Formula, System, Method, Remark, Vacancy-hop activation energy relative to Ta self-diffusion (migration barrier difference minus binding energy) [eV]
Ta-site Zn in amorphous Ni₅₀Ta₅₀, average over sites, r²SCAN, this method missed its lab check; a learned potential made the glass; only 2 sites gave a value; sites were chosen for an easy hop of the host's atom, 0.17
Sb on Ta's site in amorphous Ru37Ta37N26, mean over sites, RPBE on r2SCAN geometries, not checked against measurements; a learned potential made the glass; some hops differ from the host atom's; some hops end in hardly any well; only 2 sites gave a value; sites were chosen for an easy hop of the host's atom, -1.16
Ta-site Nb in amorphous Ni₅₀Ta₅₀, average over sites, PBEsol on r2SCAN geometries, the same calculation in r2SCAN missed its lab check; a learned potential made the glass; only 1 site gave a value; sites were chosen for an easy hop of the host's atom, -0.07